DFT results

According to HSE06+D3, a nanosheet of CdCl2-type magnesium chloride (number of layers: 2) has a theoretical smallest direct gap of 7.380 eV and a hole mass (harmonic mean over directions) of 6.646 m_e. In experiments on bulk MgCl2 (R-3m), the band gap is 9.2 eV.
According to r²SCAN, an As-on-O substitution (site 2 of 2) in NaHgPO4 (space group Cmcm) (1-in-16 replacement) has a substitution energy of 5.1 eV.
According to r²SCAN, a B-on-N substitution in cubic antiperovskite Ni3ZnN (1-in-8 replacement) has a lattice constant a of 3.736 Å, a mean distance from the doped site to its 6 nearest neighbours of 1.892 Å and a change in volume per atom of 0.468 %.
At the DD-r2SCANH level, a Lu-on-Ca substitution in CaHfSiO5 (space group C2/c) (25% Lu doping) shows a theoretical widest gap near the Fermi level of 6.995 eV and a theoretical gap between filled and empty levels of 0.000 eV.
According to LDA, PtAg3 (space group C2/m) has a density of states within about 0.2 eV of the Fermi level of 0.354 states/eV per atom and a mean Fermi velocity of 8.210 10⁵ m/s.
At the LDA level, V5InC2 (space group Immm) shows a density of states within about 0.4 eV of the Fermi level of 0.668 states/eV per atom.
According to HSE06+D3, a sheet of Y2CI2 (space group R-3m) (2 layers) has an electron affinity of 4.4 eV.
At the OFR2 level, Sn substituting for Sb in BaCuSbSe3 (space group P-1) (1 in 6) (remark: doubtful: it includes the strain energy of another functional's geometry) shows a substitution energy of -0.3 eV.
At the GW (G₀W₀@r2SCAN) level, the (11-20) surface of ZrHgS2 (space group R-3m) (thickness t = 5.4 Å) shows a theoretical band gap of 2.8 eV.
At the PBEsol+DMFT level, Cu5ZnO8 (space group F-43m) shows a largest lasting moment of a d shell in the paramagnet of 1.643 μB and a largest instantaneous moment of a d shell of 1.721 μB.
According to PET-OMat-S+D3(BJ) (machine-learned potential), SrAgAuSnS4 (space group C2) has a shear modulus (Hill average) of 11.10 GPa, a Young's modulus (Hill average) of 30.28 GPa, a highest zone-centre vibration of the computed cell of 347.8 cm⁻¹, an energy of mixing from SrAu2SnS4 and SrAg2SnS4 in the I222 structure of 3.832 meV/atom, a Poisson's ratio (Hill average) of 0.364 and a longitudinal speed of sound in a polycrystal of 3.056 km/s.
At the GGA-PBEsol level, the (110) surface of Hf2TaMoSi2 (space group Pmc21) (thickness t = 9.7 Å) shows a density of states within about 0.2 eV of the Fermi level of 0.664 states/eV per atom.